crystal & space group & system & expt. & method & result \\
\hline
hexagonal Ba$_{2}$NiRhBr & P$\bar{6}$m2 & - & - & r2SCAN+rVV10 & volume 28.4 Å³/atom \\
tetragonal LaAuPb$_{5}$ & P4/mmm & - & - & r2SCAN & net magnetic moment 0.00 μB/atom \\
tetragonal lithium trifluoroberyllate & P$\bar{4}$2$_{1}$c & - & LiBeF3 (phase not stated): refractive index = 1.35 & HSE06, on the structure from r2SCAN+rVV10, of the electrons alone, at long wavelengths & refractive index in HSE06 1.257; birefringence in HSE06 0.015 \\
trigonal Hg$_{3}$Cd$_{3}$Sb$_{2}$Br$_{6}$ & P$\bar{3}$m1 & - & - & r2SCAN+rVV10 & density 6.20 g/cm³; energy above competing phases 47 meV/atom; cohesive energy 2.10 eV/atom \\
orthorhombic Pb$_{2}$I$_{3}$Br & Pmn2$_{1}$ & - & - & r2SCAN+rVV10 & volume 36.1 Å³/atom \\
tetragonal Sr$_{2}$CdSi$_{2}$O$_{7}$ & P$\bar{4}$2$_{1}$m & - & - & r2SCAN & volume 14.8 Å³/atom \\
trigonal CaMg$_{2}$Cl$_{6}$ & P$\bar{3}$1m & - & - & r2SCAN & density 2.36 g/cm³; energy above competing phases 6 meV/atom; cohesive energy 3.83 eV/atom \\
LaBi2Te2I5 & Pm & - & - & r2SCAN & net magnetic moment 0.00 μB/atom \\
Tl2Cu2TiTe4 & C222 & - & - & r2SCAN+rVV10 & net magnetic moment 0.00 μB/atom \\
rhombohedral CsSbO$_{3}$ & R$\bar{3}$ & - & - & r2SCAN & electronic permittivity 2.99; lowest optical vibration at Γ 79 cm⁻¹; highest vibration at Γ, with the longitudinal shift 657 cm⁻¹ \\
CaLaO2I & Cmcm & temperature: 300 & - & PET-MAD, anharmonic (SCPH), on a structure that the potential relaxed and DFT didn't & lowest static frequency in the superlattice at 300 K by SCPH in a learned potential 14 cm⁻¹; static frequency of the softest mode that doubles the cell at 300 K by SCPH in a learned potential 22 cm⁻¹; static frequency of the lowest optical mode at Γ, if it's polar, at 300 K by SCPH in a learned potential 43 cm⁻¹; anharmonicity σ at 300 K by SCPH in a learned potential 0.22; vibrational free energy at 300 K by SCPH in a learned potential -8.9 meV per atom; temperature from which it is stable by SCPH in a learned potential 0.0 K \\
Hg(SCN)2 & C2/m & - & - & DD-r2SCANH with spin-orbit coupling & excess of the least direct gap over the band gap by DD-r2SCANH 0.18 eV \\
wurtzite GeSi & P6$_{3}$mc & - & - & r2SCAN+rVV10 & hole mass in the heaviest direction 0.52 mₑ; holes' distance to the next band at their edge 0.00 eV; electrons' least distance to the next band, among the states near their edge 0.26 eV; holes' least distance to the next band, among the states near their edge 0.00 eV; complexity factor of the electrons 13.3 \\
rhombohedral SnTa$_{2}$Se$_{4}$ & R$\bar{3}$m & - & - & PBEsol with the coupling to phonons & Sommerfeld coefficient γ 20.43 mJ/(mol K²) \\
monoclinic caesium lithium tungstate & Cc & - & - & r2SCAN & electronic permittivity 2.47; lowest optical vibration at Γ 27 cm⁻¹; highest vibration at Γ, with the longitudinal shift 975 cm⁻¹ \\
rhombohedral perovskite lanthanum aluminum oxide & - & - & - & r2SCAN & highest zone-centre line's slope with pressure 5.85 cm⁻¹ per GPa; highest zone-centre line's Grüneisen parameter 1.53; highest Raman-active line's slope with pressure 2.01 cm⁻¹ per GPa; least Grüneisen parameter of a zone-centre line above 50 cm⁻¹ -4.31; bulk modulus under hydrostatic pressure 201 GPa; highest vibration at Γ, without the longitudinal shift 767 cm⁻¹ \\